{"formula": "gallium zinc oxide (amorphous, 5 Ga per 1 Zn)", "case": "O atom (bonded to 2 Ga and 1 Zn; 3.58 Å from the defect) at an O vacancy (charge 0; the missing O was bonded to 3 Ga; nearest metals Ga at 1.5 Å, Ga at 1.7 Å, Ga at 2.4 Å, Ga at 3.1 Å and Ga at 3.4 Å)", "xc": "DFT (r2SCAN)", "remark": "such values missed their lab check; a learned potential made the glass", "¹⁷O NMR quadrupolar coupling parameter C_Q [MHz]": 5.20, "quadrupolar asymmetry parameter ηQ": 0.46}
{"formula": "indium zinc oxide (amorphous, 1 In per 3 Zn)", "case": "O atom (bonded to 4 Zn; 2.98 Å from the defect) at an O vacancy (charge +2; the missing O was bonded to 1 In and 3 Zn; nearest metals Zn at 2.4 Å, In at 2.4 Å, Zn at 2.5 Å, Zn at 2.7 Å and Zn at 2.9 Å)", "xc": "LAK on r2SCAN geometries", "remark": "such values missed their lab check; a learned potential made the glass", "¹⁷O NMR quadrupolar coupling parameter C_Q [MHz]": -1.69}
{"formula": "amorphous oxide with a metal composition of In:Ga:Zn = 3:1:1", "case": "O atom (bonded to 3 In and 1 Ga; 2.84 Å from the defect) at an O vacancy holding two H (charge +2; as one H on metal and a hydroxyl; the missing O was bonded to 4 In; nearest metals In at 2.1 Å, In at 2.5 Å, In at 2.6 Å, In at 3.1 Å and In at 3.7 Å)", "xc": "HSE06 on r2SCAN geometries", "remark": "such values missed their lab check; a learned potential made the glass; the sign means little, as η is near 1", "¹⁷O NMR quadrupolar coupling parameter C_Q [MHz]": -3.56}
{"formula": "gallium zinc oxide (amorphous, 2 Ga per 1 Zn)", "case": "O atom (bonded to 2 Ga and 1 Zn; 3.12 Å from the defect) at an O vacancy holding one H (charge +1; as H on metal; the missing O was bonded to 3 Ga; nearest metals Ga at 1.8 Å, Ga at 1.9 Å, Ga at 2.8 Å, Ga at 3.5 Å and Ga at 3.7 Å)", "xc": "HSE06 on r2SCAN geometries", "remark": "such values missed their lab check; a learned potential made the glass; includes a lasting rearrangement of the glass", "¹⁷O NMR quadrupolar coupling parameter C_Q [MHz]": 6.06}
{"formula": "amorphous oxide with a metal composition of In:Ga:Zn = 3:1:2", "case": "O atom (bonded to 2 In and 2 Zn; 3.67 Å from the defect) at interstitial H (charge -1; as a hydroxyl; nearest metals Zn at 2.6 Å, In at 2.8 Å, Ga at 2.8 Å, In at 2.8 Å and Zn at 2.9 Å)", "xc": "DFT (r2SCAN)", "remark": "such values missed their lab check; a learned potential made the glass; it may ionize in a larger cell; metals trap two of the electrons, and in HSE06 such forms are almost never as stable as charge +1", "¹⁷O NMR quadrupolar coupling parameter C_Q [MHz]": -1.46, "quadrupolar asymmetry parameter ηQ": 0.72}
{"formula": "amorphous In-Ga oxide (In:Ga = 1:5)", "case": "O atom (bonded to 1 In and 2 Ga; 2.64 Å from the defect) at an O vacancy holding one H (charge +1; as H on metal; the missing O was bonded to 1 In and 2 Ga; nearest metals Ga at 1.7 Å, In at 2.1 Å, Ga at 2.3 Å, Ga at 3.2 Å and Ga at 3.4 Å)", "xc": "LAK on r2SCAN geometries", "remark": "such values missed their lab check; a learned potential made the glass", "¹⁷O NMR quadrupolar coupling parameter C_Q [MHz]": 5.76}
{"formula": "amorphous oxide with a metal composition of In:Ga:Zn = 1:4:1", "case": "O atom (bonded to 1 In and 3 Ga; 2.41 Å from the defect) at interstitial H (charge -1; as H on metal; nearest metals Ga at 1.6 Å, Ga at 1.6 Å, Ga at 2.5 Å, Ga at 3.1 Å and Ga at 3.3 Å)", "xc": "DFT (r2SCAN)", "remark": "such values missed their lab check; a learned potential made the glass; usually not the lowest form at this charge; includes a lasting rearrangement of the glass", "¹⁷O NMR quadrupolar coupling parameter C_Q [MHz]": -3.97, "quadrupolar asymmetry parameter ηQ": 0.70}
{"formula": "amorphous oxide with a metal composition of In:Ga:Zn = 1:1:4", "case": "O atom (bonded to 2 In and 2 Zn; 3.08 Å from the defect) at an O vacancy holding two H (charge +2; as one H on metal and a hydroxyl; the missing O was bonded to 1 In, 1 Ga and 2 Zn; nearest metals Ga at 1.9 Å, Zn at 2.0 Å, In at 2.6 Å, Ga at 3.3 Å and Zn at 3.5 Å)", "xc": "LAK on r2SCAN geometries", "remark": "such values missed their lab check; a learned potential made the glass; the structure isn't a minimum in HSE06; the sign means little, as η is near 1", "¹⁷O NMR quadrupolar coupling parameter C_Q [MHz]": -2.33}
{"formula": "indium gallium oxide (amorphous, 2 In per 1 Ga)", "case": "O atom (bonded to 2 In and 1 Ga; 2.77 Å from the defect) at an O vacancy holding one H (charge +1; as H on metal; the missing O was bonded to 3 In and 1 Ga; nearest metals In at 2.2 Å, In at 2.2 Å, In at 2.2 Å, Ga at 2.3 Å and Ga at 4.0 Å)", "xc": "HSE06 on r2SCAN geometries", "remark": "such values missed their lab check; a learned potential made the glass", "¹⁷O NMR quadrupolar coupling parameter C_Q [MHz]": 4.72}
{"formula": "gallium zinc oxide (amorphous, 1 Ga per 5 Zn)", "case": "O atom (bonded to 4 Zn; 3.84 Å from the defect) at interstitial H (charge +1; as a hydroxyl; nearest metals Zn at 2.3 Å, Zn at 2.5 Å, Zn at 2.5 Å, Zn at 2.6 Å and Zn at 2.7 Å)", "xc": "HSE06 on r2SCAN geometries", "remark": "such values missed their lab check; a learned potential made the glass", "¹⁷O NMR quadrupolar coupling parameter C_Q [MHz]": -1.96}
{"formula": "amorphous In-Zn oxide (In:Zn = 1:2)", "case": "O atom (bonded to 3 In and 1 Zn; to 3 In without the defect; 2.71 Å from the defect) at an O vacancy holding two H (charge 0; as two H on metals; the missing O was bonded to 2 In and 2 Zn; nearest metals Zn at 1.9 Å, In at 2.4 Å, Zn at 2.6 Å, In at 2.8 Å and Zn at 3.0 Å)", "xc": "HSE06 on r2SCAN geometries", "remark": "such values missed their lab check; a learned potential made the glass; the sign means little, as η is near 1", "¹⁷O NMR quadrupolar coupling parameter C_Q [MHz]": -3.83}
{"formula": "amorphous In-Zn oxide (In:Zn = 5:1)", "case": "O atom (bonded to 3 In and 1 Zn; 3.09 Å from the defect) at an O vacancy holding one H (charge +1; as H on metal; the missing O was bonded to 2 In and 1 Zn; nearest metals Zn at 1.9 Å, In at 2.2 Å, In at 2.6 Å, Zn at 2.7 Å and In at 3.3 Å)", "xc": "HSE06 on r2SCAN geometries", "remark": "such values missed their lab check; a learned potential made the glass; includes a lasting rearrangement of the glass", "¹⁷O NMR quadrupolar coupling parameter C_Q [MHz]": 4.11}
{"formula": "amorphous oxide with a metal composition of In:Ga:Zn = 3:2:1", "case": "O atom (bonded to 2 In and 1 Ga; 3.96 Å from the defect) at interstitial H (charge -1; as a hydroxyl; nearest metals Ga at 2.4 Å, In at 2.7 Å, Ga at 2.8 Å, Ga at 3.0 Å and Ga at 3.0 Å)", "xc": "DFT (r2SCAN)", "remark": "such values missed their lab check; a learned potential made the glass; metals trap two of the electrons, and in HSE06 such forms are almost never as stable as charge +1", "¹⁷O NMR quadrupolar coupling parameter C_Q [MHz]": 5.17, "quadrupolar asymmetry parameter ηQ": 0.68}
{"formula": "indium gallium oxide (amorphous, 1 In per 2 Ga)", "case": "O atom (bonded to 2 In and 2 Ga; 3.16 Å from the defect) at an O vacancy holding one H (charge +1; as H on metal; the missing O was bonded to 3 Ga; nearest metals Ga at 1.6 Å, Ga at 2.8 Å, Ga at 2.9 Å, In at 3.1 Å and Ga at 3.5 Å)", "xc": "DFT (r2SCAN)", "remark": "such values missed their lab check; a learned potential made the glass; the sign means little, as η is near 1", "¹⁷O NMR quadrupolar coupling parameter C_Q [MHz]": 1.78, "quadrupolar asymmetry parameter ηQ": 0.94}
{"formula": "gallium zinc oxide (amorphous, 1 Ga per 1 Zn)", "case": "O atom (bonded to 1 Ga and 2 Zn; 3.44 Å from the defect) at an O vacancy (charge +2; the missing O was bonded to 2 Ga and 1 Zn; nearest metals Zn at 2.5 Å, Ga at 2.9 Å, Ga at 2.9 Å, Zn at 2.9 Å and Ga at 3.1 Å)", "xc": "LAK on r2SCAN geometries", "remark": "such values missed their lab check; a learned potential made the glass; includes a lasting rearrangement of the glass", "¹⁷O NMR quadrupolar coupling parameter C_Q [MHz]": 4.94}
{"formula": "amorphous oxide with a metal composition of In:Ga:Zn = 5:1:3", "case": "O atom (bonded to 2 In and 2 Zn; 2.66 Å from the defect) at interstitial H (charge -1; as H on metal; nearest metals Zn at 1.7 Å, Zn at 1.9 Å, In at 2.3 Å, Ga at 2.4 Å and Zn at 3.1 Å)", "xc": "HSE06 on r2SCAN geometries", "remark": "such values missed their lab check; a learned potential made the glass; usually not the lowest form at this charge", "¹⁷O NMR quadrupolar coupling parameter C_Q [MHz]": 2.79}